## O₃Rb₃Ru (Cmcm)
r²SCAN results
hole effective mass along the c axis: 9.0 m_e

## Ga₂MgO₆V (P1)
r²SCAN+U results
hole mass 24° off [11̄1]: 4.2 m_e
hole mass 10° off [011]: 7.4 m_e
hole mass 4° off [111̄]: 27 m_e

## As₂CuNa₅ (P6₃/mmc)
r²SCAN results
in-plane (ab) hole effective mass: 1.6 m_e
hole effective mass along the c axis: 2.0 m_e

## monoclinic sodium aluminum hexafluoride
r²SCAN results
mh* (3° from c*): 20 m_e

## Pb₂S₆TaTl₃ (C2/m)
r²SCAN+rVV10 results
hole mass 10° off [101]: 0.24 m_e
effective hole mass parallel to b: 0.37 m_e
hole mass 13° off [101̄]: 0.51 m_e

## O₁₂Sc₄Ti₃ (P1)
r²SCAN results
hole effective mass at 40° from the normal to the ac plane: 1.7 m_e
effective mass of holes at 46° to the b-axis: 4.2 m_e
mh* (28° from c*): 7.0 m_e

## Cl₄LiTl (C2/m)
r²SCAN+rVV10 results
hole eff. mass (6° from bc-plane normal): 2.0 m_e
hole mass 6° off the c-axis: 5.1 m_e
effective hole mass parallel to b: 7.4 m_e

## As₂MgPbZn (P3m1)
r²SCAN results
in-plane (ab) hole effective mass: 0.22 m_e
hole effective mass along the c axis: 0.15 m_e